Calculated properties

## Sn substituting for Si in atomic layer 1 of the interface between amorphous Ti₀.₅₀Si₀.₅₀ and Si (site 2, coordinated by 2 Ti and 2 Si, sample 10)
HSE06 + spin-orbit coupling results
segregation energy from the bulk: -0.69 eV
shift of the electron barrier: 0.01 eV

## Ga for Si in plane 2 (site 3, with 2 Ti and 4 Si as neighbours) at a contact of amorphous Ti0.50Si0.50 on Si, sample 14
r2SCAN (VASP, unrelaxed, k points: 2) results
segregation energy from the bulk: -1.30 eV
shift of the electron barrier: 0.130 eV

## amorphous Ni₀.₅₀Si₀.₅₀ contact on Si (sample 3) with P in place of the Si atom at site 1 in the film (adjacent to 1 Ni and 3 Si)
r2SCAN (our DFT code, on VASP's structure) results
segregation energy from the bulk: -0.91 eV
shift of the electron barrier: -0.092 eV

## P for Si in plane 1 (site 3, with 4 Ti and 2 Si as neighbours) at a contact of amorphous Ti0.50Si0.50 on Si, sample 7
HSE06 + spin-orbit coupling results
segregation energy from the bulk: -1.42 eV
shift of the electron barrier: -0.06 eV